DFT results

formula, symmetry, functional, result
magnesium silver gallium sulfide Mg2AgGaS4, "Fmm2, No. 42", HSE06, median photon energy of the optical transitions 7.851 eV
ordered Cs1.5Rb0.5LiSb, "Pm, No. 6", PBE0, median photon energy of the optical transitions 4.025 eV
rock-salt PbSe, Fm-3m, HSE06, median photon energy of the optical transitions 3.208 eV
beta-cristobalite SiO2, "I-42d, No. 122", r2SCAN, median photon energy of the optical transitions 14.28 eV
barium strontium lead sulfide BaSrPbS4, "P21/m, No. 11", HSE06, median photon energy of the optical transitions 6.553 eV
Cd4SiGeSe8, Amm2, HSE06, median photon energy of the optical transitions 5.980 eV
barium aluminum oxide BaAl4O7, "Pmn21, No. 31", r2SCAN, median photon energy of the optical transitions 12.06 eV
Sn2BiSbSe6, "R3, No. 146", r2SCAN+D3(BJ), median photon energy of the optical transitions 3.180 eV; mixing energy relative to SnBiSe3 and SnSbSe3 in the R-3 structure 0.885 meV atom⁻¹
bismuth gallium aluminum nitride BiGa2AlN4, "Ama2, No. 40", PBEsol, median photon energy of the optical transitions 4.959 eV
ordered Cs0.5K0.5AsF4, "C2, No. 5", r2SCAN, median photon energy of the optical transitions 12.02 eV; mixing energy relative to CsAsF4 and KAsF4 in the C2 structure 0.869 meV atom⁻¹
Na6AsPS8, "Pm, No. 6", r2SCAN, median photon energy of the optical transitions 7.384 eV; mixing energy relative to Na3AsS4 and Na3PS4 in the Pmn21 structure 0.322 meV atom⁻¹
barium magnesium hydride Ba2MgH6, "P-3m1, No. 164", PBE0, median photon energy of the optical transitions 7.787 eV
ordered InGaTe1.5S1.5, "Cm, No. 8", HSEsol, median photon energy of the optical transitions 4.886 eV
Al6N5P, R3, B1WC, median photon energy of the optical transitions 8.400 eV
strontium magnesium hydride Sr2MgH6, "P-3m1, No. 164", r2SCAN, median photon energy of the optical transitions 6.520 eV
Yb2O2Se, P-3m1, EV93, median photon energy of the optical transitions 7.302 eV
strontium tin sulfide Sr4SnS5, "I4/m, No. 87", HSE06, median photon energy of the optical transitions 5.425 eV
SrO2, Pnma, DD-RSH-CAM, median photon energy of the optical transitions 14.37 eV
delafossite AgAlO2, "R-3m, No. 166", r2SCAN, median photon energy of the optical transitions 5.370 eV
stannite Cu2HgGeS4, -, HSE12, median photon energy of the optical transitions 5.686 eV
strontium calcium zinc sulfide SrCaZnS3, "Cmcm, No. 63", HSE06, median photon energy of the optical transitions 7.322 eV
AlGeS3, "P-31m, No. 162", r2SCAN+D3(BJ), median photon energy of the optical transitions 6.237 eV
ordered Sn0.25Ge0.5Si0.25C, "I-4, No. 82", HSE06, median photon energy of the optical transitions 7.588 eV; mixing energy relative to SnGe6Si and SnC6Si in the I-4 structure -193.0 meV atom⁻¹
gallium indium nitride GaIn2N3, "Cc, No. 9", evGW@r2SCAN, median photon energy of the optical transitions 5.841 eV